Q: What does r2SCAN+rVV10 give for iron trialuminide (001) [P42/mnm, tetragonal] (ISPIN = 1) (remark: may be polar)?
A: The surface energy per unit area is 2.22 J/m^2.

Q: What does r²SCAN give for CdPdAs4O12 [P-31m, trigonal]?
A: The ΔEf is -1.25 eV atom⁻¹.

Q: What does r²SCAN give for Zr2MoIn [P4/mmm, tetragonal]?
A: The G is 48 GPa and the modulus of elasticity is 127 GPa.

Q: What does r2SCAN, against HSE06's band edges give for interstitial Cl in Sr4Ti3O10 [I4/mmm]?
A: The donor ionization energy is 2.07 eV, the acceptor charge transition level referenced to the VBM is 1.29 eV and the depth of the defect's deepest level from the nearer band edge is 1.29 eV.